Ca2YZn3 (space group P4/mmm), (110) surface, 10.1 Å film
functional: r²SCAN
mean distance to the nearest neighbour: 2.979 Å
distance between the film's outermost nuclei: 7.996 Å
shortest distance between two atoms: 2.908 Å

tetragonal Mg₅RhCu₄ (space group P4/mmm, no. 123), lithium substituting for magnesium (Li_Mg) (site 2 of 3), 1/20 substitution
functional: r²SCAN
density of states within about 0.4 eV of the Fermi level: 0.292 states/eV per atom